First-principles data

| Formula | Symmetry | Case | Method | Remark | ω_max(Γ) [cm^-1] |
|---|---|---|---|---|---|
| SrBaTi2N4 | P4mm | - | SevenNet-l3i5 (machine-learned potential) | without LO-TO splitting | 733 |
| tetragonal V3Mo2Pd | P4/mmm, No. 123 | - | GGA-PBEsol | without LO-TO splitting | 298 |
| orthorhombic V5Ni | Cmmm, No. 65 | - | SevenNet-0 (machine-learned potential) | without LO-TO splitting | 226 |
| Ag9Li | P4/mmm | - | MACE-MPA-0 (machine-learned potential) | without LO-TO splitting | 330 |
| Rb2ScInI4Br2 | P-1 | - | r²SCAN | without LO-TO splitting | 238 |
| Cu2Ga2Se3S | C2 | at 1 GPa | GGA-PBEsol | without LO-TO splitting | 329 |
| LaInF6 | Fm-3m | -1% biaxial strain in the (001) plane | PET-MAD-S 1.6 (machine-learned potential) | without LO-TO splitting | 619 |
| hexagonal La2Pd2SnAs | P-6m2, No. 187 | at 2 GPa | HSE06 | without LO-TO splitting | 218 |
| Ca2YS3 | P-3m1 | +1.5% uniaxial strain along [0001] | HSE06 | without LO-TO splitting | 308 |
| rhombohedral CaBi2SnO6 | R3, No. 146 | +0.5% uniaxial strain along [11-20] | r²SCAN | without LO-TO splitting | 621 |
| orthorhombic Pt2InZn | Pmmm, No. 47 | - | PET-OMAD-S (machine-learned potential) | without LO-TO splitting | 197 |
| Sr3TiAl2O9 | P-3m1 | - | SG4 | without LO-TO splitting | 748 |